Calculated properties

Compound & Space group & System & Functional & Result \\
\hline
tetragonal FeGa$_2$Te$_4$ & P-42m & +1% (001) biaxial strain & DFT (PBE) & net moment 0.00 μB per atom \\
rhombohedral SrHfP$_2$ & R-3m & at p = 0.5 GPa & LAK & density of states within about 0.2 eV of the Fermi level 0.079 states/eV per atom \\